First-principles data

Within r2SCAN+rVV10, a rearranged form of α-cristobalite SiO2(101) with NH2, after replacing 1.2 NH2 per nm² by Cl (A = 1.63 nm² per surface cell) (remark: the surface is metastable, as it has a lower form) is found to have a vacuum level shift relative to the unmodified surface, referenced to the electrostatic potential deep in the slab of 0.67 eV.
Within TASK on r2SCAN geometries, aluminum-doped Si3Ge (P-4m2) containing 2.5×10²⁰ cm⁻³ of substitutional Al_Si (0.694% of that sublattice) (ordered alloy, periodic array of neutral dopants, site beside 2 Si and 2 Ge, at the undoped r2SCAN lattice, site symmetry mm2, no spin-orbit coupling) (remark: not checked against measurements; another form is close in energy, and other methods may prefer it) is found to have an energy of the conduction valley at 0.33 of the way from Γ to Z relative to the band edge (undoped host) of 0.254 eV and a change on doping in the energy of the conduction valley at 0.33 of the way from Γ to Z relative to the band edge of -0.003 eV.
Ni2La3B2N3 in I4/mmm (cell and coordinates from the r²SCAN meta-GGA) was studied in r2SCAN+SOC + Boltzmann transport with a constant mean free path (remark: the same calculation in r2SCAN missed its lab check; so anisotropic that a polycrystal's value can lie far from the mean), where its ordinary R_H (B ∥ a, B → 0, 295 K) equals -4.24 ×10⁻¹⁰ m³/C, its low-field ordinary R_H (295 K, H ∥ c) equals -1.39 ×10⁻¹⁰ m³/C and its orientation-averaged normal Hall coefficient at 295 K (low field, negative for n-type conduction) equals -3.29 ×10⁻¹⁰ m³/C.
Within HSE06 hybrid DFT, near-interface oxygen vacancy in a-SiO2/a-InGaZnO4 (z = 4.3 Å into a-SiO2 (z = 0 at interface 2), bonding neighbors: 2 Si) (remark: one site in one model; one charge is only metastable; includes a wider rearrangement of the stack; not converged with the cell's size; this method missed its lab check; includes rebonding) is found to have a vertical transition level relative to the a-InGaZnO4 valence band maximum, q = +1 → +2 of 1.11 eV, a reorganization energy in the final charge state, q = +1 → +2 of 3.57 eV and a configuration-coordinate difference ΔQ between the +2 and +1 charge states of 16.2 amu^½ Å.
Within HSE06 on r2SCAN+rVV10 geometries, Ta in place of Ti at the 180° domain wall on (100) in tetragonal BaTiO3 (with a and b clamped to SrTiO3, charge +1, defect at (0.5, 0.5, 0.5) of the non-polar parent's cell, one defect per 65 Å² of wall) (remark: not checked against measurements; uncorrected for its images' field, which can attract the wall) is found to have a defect binding energy at the domain wall, where positive values favor binding of 0.006 eV and an absolute energy difference between the two domains of 0.000 eV.
A C atom (bonded to H, 2 C and Ru; C-C 1.41 to 1.43 Å, C-Ru 2.28 Å; one of 3 alike) of intact adsorbed Ru(EtCp)2 on clean Rh(111) surface (at a coverage of 1.01/nm²) was studied in r2SCAN ΔSCF on r2SCAN+rVV10 geometries (remark: not checked against measurements; partly dissociated, with a bond stretched by over 18%), where its E_B(C 1s) + Φ(adsorbate-free surface) − E_B(C 1s of C bonded to H, 2 C and Ru in gaseous Ru(EtCp)2, heavy neighbors at 1.43, 1.43 and 2.18 Å) equals -0.10 eV, its initial-state part of the C 1s shift (relative to C bonded to H, 2 C and Ru in gaseous Ru(EtCp)2, 1.43, 1.43 and 2.18 Å from its heavy neighbours, after adding the adsorbate-free surface's work function) equals 2.04 eV and its final-state (screening) part of the C 1s shift (relative to C bonded to H, 2 C and Ru in gaseous Ru(EtCp)2, 1.43, 1.43 and 2.18 Å from its heavy neighbours, after adding the adsorbate-free surface's work function) equals -2.14 eV.
An O atom (bonded to 1 In, 1 Ga and 1 Zn; 2.84 Å from the defect) at interstitial H (charge -1; as H on metal; nearest metals Zn at 1.7 Å, Zn at 1.7 Å, In at 2.7 Å, In at 3.2 Å and Zn at 3.4 Å) in amorphous In-Ga-Zn oxide (In:Ga:Zn = 2:1:2) was studied in r2SCAN meta-GGA (remark: not checked against measurements; a learned potential made the glass; usually not the lowest form at this charge; without the cell's charged background, about 0.2 eV higher per unit of positive charge; with the core hole its sign may differ), where its O 1s binding energy shift in the initial-state approximation, relative to the O mean in the pristine film equals -0.30 eV and its O 1s binding energy shift in the initial-state approximation, relative to the same atom without the defect equals -0.06 eV.
An O atom (bonded to 3 Ga; 2.92 Å from the defect) at an O vacancy holding two H (charge +2; as one H on metal and a hydroxyl; the missing O was bonded to 2 In and 1 Ga; nearest metals Ga at 1.8 Å, In at 2.2 Å, In at 2.4 Å, Ga at 3.4 Å and Zn at 3.5 Å) in a-InGaZnO (In:Ga:Zn = 3:1:2) was studied in HSE06 on r2SCAN geometries (remark: such values missed their lab check; a learned potential made the glass), where its ¹⁷O quadrupole coupling C_Q (eQV_zz/h) equals 6.35 MHz.
Within ωB97M-V/SMD//B3LYP-D4 with no outer waters, the aqueous conversion of [VOF(OH)(H2O)3]⁺ (distorted octahedral, singlet) to [VOF(OH)(H2O)2]⁺ (trigonal bipyramidal, singlet) (water gained or lost referenced to the liquid) (remark: not checked against measurements) is found to have a standard free energy change ΔG° at 25 °C of 10.9 kJ mol⁻¹.
A recoiling N atom in AlN in P63mc (wurtzite-type, 192-atom supercell at 0 K, one trajectory, recoil atom 4-fold coordinated by Al, launched with 39.1 eV along [-0.37 1 -0.63 0.32], 20° from head-on with a bonding partner, Al atom 1.8 Å along the launch line and 0.7 Å off it) was studied in PBEsol on r2SCAN geometries (remark: not checked against measurements), where its highest potential energy of any trajectory frame, referenced to the ideal crystal equals 28.28 eV.
the loss of one H atom from adsorbed CHC to the Al/Sc-terminated Al3Sc(111) surface, leaving C2* and H* was studied in r2SCAN+rVV10//rev-vdW-DF2 (remark: the same calculation in rev-vdW-DF2 missed its lab check; the surface itself rearranges), where its forward barrier E_a,fwd, referenced to the adsorbed reactant equals 1.01 eV.
B on Si's site next to N on Si's site in diamond cubic Si in Fd-3m (charge -1, spin 1/2, about C3v symmetry, nucleus: Si with 1 B at 2.01 Å and 3 Si at 2.36 to 2.38 Å, 2.01 Å from the atom with the most spin, mean of 3 alike) was studied in DD-PBE0 on HSE06 geometries (remark: sensitive to the k-mesh; the isotropic part lacks core polarization), where its isotropic HFCC of ²⁹Si equals 20.7 MHz and its axial spin-dipolar term b of the ²⁹Si A-tensor (A∥ = a_iso + 2b) equals 0.42 MHz.
gaseous GaMe2 (name: dimethylgallium) was studied in binary-encounter-Bethe (BEB) theory on Hartree-Fock orbitals with an ωB97M-V threshold (remark: not checked against measurements), where its 50 eV total electron ionisation (EI) cross-section equals 9.14 Å², its 70 eV total electron ionisation (EI) cross-section equals 9.51 Å², its 100 eV total electron ionisation (EI) cross-section equals 9.15 Å², its 200 eV total electron ionisation (EI) cross-section equals 7.24 Å², its 500 eV total electron ionisation (EI) cross-section equals 4.37 Å² and its 1000 eV total electron ionisation (EI) cross-section equals 2.72 Å².
Within PBEsol on HSE06 geometries, O_i-Si_In in bixbyite In2O3 (charge +2, spin 1/2, on the In site with 6 O at a mean 2.19 Å, about C1 symmetry, nucleus: Si with 6 O at 1.73 to 1.92 Å, part of the defect, 1.87 Å from the atom with the most spin) (remark: the isotropic part lacks core polarization) is found to have an isotropic HFCC of ²⁹Si of 13.9 MHz and an axial spin-dipolar term b of the ²⁹Si A-tensor (A∥ = a_iso + 2b) of -0.29 MHz.
O_i defect in amorphous In-Ga-Zn oxide, cation ratio In:Ga:Zn = 4:1:1 (at a site where it rests at charge 0 as a peroxide ion, with O bonded to Ga at 1.94 Å, Zn at 2.11 Å, In at 2.47 Å, and O bonded to In at 2.25 Å, In at 2.29 Å, Fermi level at the conduction band minimum, against ½O2) was studied in DD-PBE0 (remark: a learned potential made the glass; not checked against measurements, and a related check on crystals missed; one site in one model), where its energy required to form the defect in charge state 0 equals 0.99 eV and its energy required to form the defect in charge state -2 equals -1.07 eV.
Within r2SCAN+rVV10, AlCl3 adsorbed on hydroxylated wurtzite ZnO(10-10), with 3.0 terminal OH, 3.0 bridging OH and 3.0 H2O per nm² (coverage 0.75 per nm², intact) (remark: not checked against measurements; a bond of the surface opens) is found to have an adsorption energy with respect to 1/2 Al2Cl6(g) of -1.99 eV.